Computed values

amorphous In-Ga oxide (In:Ga = 1:5), Ga atom (bonded to 4 O; 2.32 Å from the defect) at interstitial H (charge +1; as a hydroxyl; nearest metals Ga at 2.3 Å, Ga at 2.5 Å, In at 2.8 Å, Ga at 2.8 Å and In at 3.3 Å) by LAK on r²SCAN geometries (remark: such values missed their lab check; a learned potential made the glass; includes a lasting rearrangement of the glass) → NQCC C_Q for Ga-71 -16.4 MHz